CuCsCl2F (I4/mmm, No. 139) / r²SCAN+U+rVV10 / electron occupation of the 2p subshell per fluorine atom 5.7 / DOS-weighted average of E − E_VBM over occupied F 2p states -2.88 eV
Al2InSc3 (P4/mmm, No. 123) / r2SCAN / electron occupation of the 3p subshell per aluminum atom 2.5 / occupied Al 3p band center relative to the Fermi level -2.47 eV
HgCaBaSb2 (Cmc21, No. 36) / r²SCAN+rVV10 / electron occupation of the 5p subshell per barium atom 6.0 / DOS-weighted average of E − E_VBM over occupied Ba 5p states -13.96 eV / electron occupation of the 5d subshell per mercury atom 9.9 / DOS-weighted average of E − E_VBM over occupied Hg 5d states -7.56 eV / electron occupation of the 5s subshell per antimony atom 1.8 / DOS-weighted average of E − E_VBM over occupied Sb 5s states -9.10 eV
C6H7NS (Pc, No. 7) / r²SCAN+rVV10 / electron occupation of the 3p subshell per sulfur atom 4.5 / DOS-weighted average of E − E_VBM over occupied S 3p states -1.58 eV
EuAsO2Cl (P21/m) / r2SCAN / electron occupation of the 4p subshell per arsenic atom 1.7 / DOS-weighted average of E − E_VBM over occupied As 4p states -6.94 eV / electron occupation of the 2p subshell per oxygen atom 4.6 / DOS-weighted average of E − E_VBM over occupied O 2p states -6.29 eV / electron occupation of the 3p subshell per chlorine atom 5.4 / DOS-weighted average of E − E_VBM over occupied Cl 3p states -5.40 eV
K2ZrF6 (potassium fluorozirconate) (Cmcm, No. 63) / r2SCAN / electron occupation of the 3p subshell per potassium atom 6.0 / DOS-weighted average of E − E_VBM over occupied K 3p states -9.52 eV / electron occupation of the 4d subshell per zirconium atom 1.5 / DOS-weighted average of E − E_VBM over occupied Zr 4d states -2.95 eV / electron occupation of the 2p subshell per fluorine atom 5.6 / DOS-weighted average of E − E_VBM over occupied F 2p states -1.61 eV
GaNi3Ca4 (Pmm2, No. 25) / r2SCAN / electron occupation of the 3d subshell per nickel atom 9.1 / occupied Ni 3d band center relative to the Fermi level -1.64 eV / electron occupation of the 4s subshell per gallium atom 1.6 / occupied Ga 4s band center relative to the Fermi level -6.37 eV / electron occupation of the 4p subshell per gallium atom 3.1 / occupied Ga 4p band center relative to the Fermi level -2.03 eV
C30H30N2O16Y2 (P-1, No. 2) / r²SCAN+rVV10 / electron occupation of the 2p subshell per carbon atom 2.6 / DOS-weighted average of E − E_VBM over occupied C 2p states -4.47 eV / electron occupation of the 2p subshell per oxygen atom 4.7 / DOS-weighted average of E − E_VBM over occupied O 2p states -2.81 eV
GaInAg6Sr2 (C2/m, No. 12) / r2SCAN / electron occupation of the 4d subshell per silver atom 9.8 / occupied Ag 4d band center relative to the Fermi level -5.04 eV / electron occupation of the 5s subshell per indium atom 1.5 / occupied In 5s band center relative to the Fermi level -5.81 eV / electron occupation of the 5p subshell per indium atom 3.0 / occupied In 5p band center relative to the Fermi level -2.07 eV
Zn3Pd8P2 (Cmmm, No. 65) / r2SCAN / electron occupation of the 4d subshell per palladium atom 9.3 / occupied Pd 4d band center relative to the Fermi level -3.43 eV / electron occupation of the 3d subshell per zinc atom 10 / occupied Zn 3d band center relative to the Fermi level -7.44 eV / electron occupation of the 3p subshell per phosphorus atom 3.5 / occupied P 3p band center relative to the Fermi level -5.38 eV
Ga5Mg (C2/m, No. 12) / r2SCAN / electron occupation of the 4s subshell per gallium atom 1.2 / occupied Ga 4s band center relative to the Fermi level -5.66 eV / electron occupation of the 4p subshell per gallium atom 2.0 / occupied Ga 4p band center relative to the Fermi level -3.95 eV
Ba3Pt2Au3 (Cmcm) / r2SCAN / electron occupation of the 5p subshell per barium atom 6.0 / occupied Ba 5p band center relative to the Fermi level -13.67 eV / electron occupation of the 5d subshell per platinum atom 9.5 / occupied Pt 5d band center relative to the Fermi level -2.29 eV / electron occupation of the 5d subshell per gold atom 9.8 / occupied Au 5d band center relative to the Fermi level -4.38 eV
PtC6N4H12Cl2 (P-1, No. 2) / r²SCAN+rVV10 / electron occupation of the 1s subshell per hydrogen atom 0.6 / DOS-weighted average of E − E_VBM over occupied H 1s states -5.44 eV / electron occupation of the 3p subshell per chlorine atom 5.5 / DOS-weighted average of E − E_VBM over occupied Cl 3p states -2.19 eV
Al2PdLa2 (C2/m, No. 12) / r2SCAN / electron occupation of the 3p subshell per aluminum atom 2.1 / occupied Al 3p band center relative to the Fermi level -1.95 eV
Sc6Zn5Ge (Cmmm) / r2SCAN / electron occupation of the 3d subshell per scandium atom 2.1 / occupied Sc 3d band center relative to the Fermi level -1.69 eV / electron occupation of the 3d subshell per zinc atom 9.9 / occupied Zn 3d band center relative to the Fermi level -7.33 eV / electron occupation of the 4s subshell per germanium atom 1.5 / occupied Ge 4s band center relative to the Fermi level -8.96 eV
Pd2Ni2Ti2ZrAs4 (Pm, No. 6) / r2SCAN / electron occupation of the 4d subshell per palladium atom 9.1 / occupied Pd 4d band center relative to the Fermi level -4.13 eV / electron occupation of the 4s subshell per arsenic atom 1.6 / occupied As 4s band center relative to the Fermi level -12.16 eV / electron occupation of the 4p subshell per arsenic atom 3.8 / occupied As 4p band center relative to the Fermi level -4.27 eV